We ran r2SCAN on delafossite CuYO2 [#166] (+3% biaxial strain in (0001), no Poisson relaxation) (remark: doubtful) and found that its conduction-band effective mass is 0.77 mₑ. When BeAg2GeS4 [I-4] is calculated with MS2, the conduction-band effective mass is 0.23 mₑ. When CaSrS2O8 [#148] (+1.6% [0001] uniaxial strain) is calculated with HSE06, the conduction-band effective mass is 0.49 mₑ. When PtFeHf2Sb2 [#122] (+2.4% biaxial strain in (001), no Poisson relaxation) is calculated with PBEsol, the conduction-band effective mass is 0.47 mₑ. When CH6BF4N3 [#160] (pressurized to 2 GPa) is calculated with r2SCAN+D3(BJ), the conduction-band effective mass is 2.18 mₑ. We ran r2SCAN+D4+SOC on perchlorobenzene (C6Cl6) [#14] and found that its conduction-band effective mass is 0.82 mₑ. We ran HLE17 on TaHfScO6 [#163] (remark: doubtful) and found that its conduction-band effective mass is 1.70 mₑ. We ran r2SCAN on Ga3ZnAsTe4 [#1] (using the ZnIn3AsTe4 cell parameters) and found that its conduction-band effective mass is 0.11 mₑ. When MgRh2S4 [Fd-3m] is calculated with r2SCAN, the conduction-band effective mass is 0.42 mₑ. When GaScLa2O6 [#12] is calculated with r2SCAN, the conduction-band effective mass is 1.02 mₑ. When Zr3Br2Cl4 [#156] is calculated with LDA, the conduction-band effective mass is 0.67 mₑ. We ran TASK on MoCl6 [P-31m] (at 1 GPa) and found that its conduction-band effective mass is 1.18 mₑ.